Simulation summary

Cu$_{7}$Se$_{2}$S$_{2}$ (Cmmm, no. 65) by DFT (r2SCAN) => formation energy -0.1 eV per atom
C14H12F2MgO6 (P21/c) by r²SCAN+rVV10 => formation energy -0.7 eV per atom
Mn4Co8GaSi3 (R-3m) by DFT (r2SCAN) => formation energy -0.4 eV per atom
TlCsGeO$_{4}$ (P2$_{1}$/m, no. 11) by DFT (r2SCAN) => formation energy -1.5 eV per atom
RbCsB$_{2}$Br$_{8}$ (P$\bar{3}$, no. 147) by r²SCAN+rVV10 => formation energy -1.1 eV per atom
Ga$_{2}$Ni$_{6}$Gd$_{3}$ (Im$\bar{3}$m, no. 229) by DFT (r2SCAN) => formation energy -0.5 eV per atom
La4Rh2Au (I-42d) by DFT (r2SCAN) => formation energy -0.8 eV per atom
PuLi$_{4}$O$_{4}$ (C2/m, no. 12) by DFT (r2SCAN) => formation energy -2.4 eV per atom
Ga$_{8}$IrY$_{2}$ (P4/mmm, no. 123) by DFT (r2SCAN) => formation energy -0.6 eV per atom
Al$_{2}$CoHf (Cmcm, no. 63) by DFT (r2SCAN) => formation energy -0.5 eV per atom
Bi$_{3}$PtBa$_{2}$ (Fmmm, no. 69) by r²SCAN+rVV10 => formation energy -0.8 eV per atom
RbNaZrBr6 (P-31c) by r²SCAN+rVV10 => formation energy -1.7 eV per atom
AuRb$_{3}$H$_{6}$ (I4/mmm, no. 139) by DFT (r2SCAN) => formation energy -0.2 eV per atom
RhMnMg$_{2}$As$_{2}$ (Ibam, no. 72) by DFT (r2SCAN) => formation energy -0.6 eV per atom
Pd$_{3}$HfSc$_{2}$ (Cmmm, no. 65) by DFT (r2SCAN) => formation energy -0.8 eV per atom
C15H16AgN3O3S (P-1) by r²SCAN+rVV10 => formation energy -0.2 eV per atom
Ga$_{12}$NiSc$_{4}$ (Im$\bar{3}$m, no. 229) by DFT (r2SCAN) => formation energy -0.5 eV per atom
SnLa$_{4}$SbS$_{2}$ (P2/m, no. 10) by r²SCAN+rVV10 => formation energy -1.8 eV per atom
NiCo$_{3}$Ti$_{2}$ (R$\bar{3}$m, no. 166) by DFT (r2SCAN) => formation energy -0.3 eV per atom
Sn$_{2}$PdRuNb$_{2}$ (I$\bar{4}$2d, no. 122) by DFT (r2SCAN) => formation energy -0.4 eV per atom
Bi$_{3}$Pd (Im$\bar{3}$, no. 204) by r²SCAN+rVV10 => formation energy -0.1 eV per atom
AlZr$_{6}$Mg (P4/mmm, no. 123) by DFT (r2SCAN) => formation energy -0.1 eV per atom
C$_{24}$H$_{20}$O$_{10}$S$_{2}$ (P$\bar{1}$, no. 2) by r²SCAN+rVV10 => formation energy -0.3 eV per atom
RhYO$_{3}$ (Pnma, no. 62) by DFT (r2SCAN) => formation energy -2.4 eV per atom